We ran DFT (r2SCAN) on LuSbO4 [P4/nbm] and found that its hole mass (harmonic mean over directions) is 2.646 m_e.

When Rb2KRhCl6 [P-3m1, no. 164] is calculated with hybrid DFT (HSE06) (remark: doubtful), the electron effective mass is 1.51 m_e.

When KAlS2 [C2/c] is calculated with PET-OMat-S (machine-learned potential), the volume is 27.9 Å³/atom.

When a neutral vacancy on the gallium sublattice (next to 4 Ga, 6 Ti and 2 V) in Ti5VGa6 [Immm, no. 71] (calculated in a cell of 36 atoms) is calculated with optPBE-vdW, the density of states within about 0.4 eV of the Fermi level is 0.752 states/eV per atom.

When the (10-10) surface of Zr6ZnSb2 [P-62m] (19.8 Å film) is calculated with DFT (r2SCAN), the theoretical band gap is 0.00 eV.

We ran WC on lanthanum(III) tungstate (La2W3O12) [C2/c, no. 15] and found that its theoretical widest gap near the Fermi level is 3.763 eV and its theoretical gap between filled and empty levels is 3.763 eV.

We ran hybrid DFT (HSE06) on La2PdAl2 [C2/m] and found that its theoretical band gap is 0.00 eV.

When MgLu3Rh3ZnCu [Pm, no. 6] is calculated with DFT (PBEsol), the density of states within about 0.4 eV of the Fermi level is 0.448 states/eV per atom and the energy of mixing from MgLu3Rh3Zn2 and MgLu3Rh3Cu2 in the Amm2 structure is -4.391 meV/atom.

When the (11-20) surface of NbCuSe2 [P63mc] (7.0 Å film) is calculated with BEEF-vdW (remark: doubtful: it includes the strain energy of another functional's geometry), the surface energy is 0.86 J/m2.

We ran DFT (r2SCAN) on the (11-20) surface of SrPdNiZn [R3m] (8.5 Å film) and found that its work function is 3.48 eV.

When the HfTi2C (100) surface [Cmmm, no. 65] (t_film = 6.9 Å) is calculated with DFT (r2SCAN), the mean distance to the nearest neighbour is 2.123 Å, the distance between the film's outermost nuclei is 4.801 Å and the shortest distance between two atoms is 2.076 Å.

We ran mBEEF on Ca2IrPdN2 [Pmmm, no. 47] and found that its theoretical band gap is 0.00 eV.